Calculated properties

Q: What does PBEsol ΔSCF on r2SCAN+rVV10 geometries give for a C atom (in C4F5; bonded to 2 F and C; C-F 1.30 to 1.31 Å, C-C 1.34 Å) of reacted hexafluorobutadiene (split into C4F5 (on Si) and F (on Si)) on Si(100)-(2×1), with one F on each dimer atom (coverage 0.85 per nm²) (remark: its lab check passed, but had no case like this; other products may be lower; less sure, as electrons probably drifted into a level that the hole pulls down)?
A: The C 1s BE (vs. E$_{vac}$ of the adsorbate-free surface, one-point calibration to experiment) is 295.05 eV.

Task: estimate the r2SCAN ΔSCF on r2SCAN+rVV10 geometries result for an O atom (in C4H12NO3Si; bonded to 2 O; accepting an H bond from O) of the adsorbed product of the step O-SiH2(NHtBu)* + O3 → O-SiH(NHtBu)(OOOH)* (earlier: SiH2(NHtBu)2 binds at O-H and loses NHtBu as tBuNH2) on (101) face of alpha-cristobalite SiO$_2$ carrying 4.9 hydroxyls per square nanometre as single silanols (at a coverage of 0.61/nm²) (remark: not checked against measurements; the product may have lower forms).
Answer: initial-state part of the O 1s shift (relative to O bonded to 2 O in gaseous O3) -4.28 eV